In6PAs5 in P-4m2 was studied in DFT (r2SCAN), where its theoretical density equals 5.406 g/cm3, its mean nearest-neighbour distance equals 2.626 Å, its a-axis lattice constant equals 4.298 Å, its length of lattice vector c equals 18.20 Å and its mean distance between the indium site and the 4 closest atoms equals 2.630 Å. Within hybrid DFT (HSE06), Cu1 Ni1 Y2 in Amm2 (remark: without LO-TO splitting) is found to have a highest-frequency Γ mode without LO–TO splitting of 188 1/cm. Cd2 Hg3 S1 Te4 in Cm (uniaxial [010] strain of -1.6%) was studied in N12, where its wavenumber of the lowest-lying optical phonon at the Brillouin zone centre (negative if imaginary) equals 18.65 1/cm. Within hybrid DFT (HSE06), Bi1 Ga1 O2 S1 in P4mm is found to have a calculated minimum direct band gap of 3.438 eV. Within DFT (r2SCAN), Ba2 Ga1 O6 Ta1 in P4/mmm (remark: doubtful) is found to have a harmonic average of the effective mass of holes over crystal directions of 1.465 m_0. Within hybrid DFT (HSE06), P1 Ta1 Te1 in C2/m is found to have a calculated energy band gap of 0.00 eV. Al4 Ca1 Mg1 in F-43m was studied in DFT (r2SCAN), where its N(E) within ~0.2 eV of EF equals 0.392 states/eV per atom, its polarization-averaged intraband plasma energy equals 6.837 eV and its orientation-averaged ρλ product equals 10.11 10⁻¹⁶ Ω m². Ga1 Pt1 V1 in F-43m was studied in DFT (PBEsol) (remark: doubtful: the gap is so narrow that the bands may be inverted), where its electron band mass equals 0.15 m_0.